{"compound": "m-HfO₂", "system": "Ta-Al pair (TaHf–AlHf), lowest-energy configuration for each charge state", "method": "r²SCAN", "remark": "the pair may not be bound; not checked against measurements", "charge-state -2 relaxation volume, Fermi level pinned to the valence band edge [Å3]": -0.5, "relaxation volume in charge state -2 with the Fermi level at the conduction band minimum [Å3]": -2.3}